Within WC, ordered Zr0.75Ti0.25S2 in R-3m, no. 166 (remark: doubtful: the cell and its end members may not have kept one structure) is found to have an energy of mixing from TiS2 and ZrS2 in the Fd-3m structure of 8.349 meV/atom.